First-principles data

According to r²SCAN, a Li₈In₃(112̄0) slab in R3̄m has a workfunction of 3.6 eV.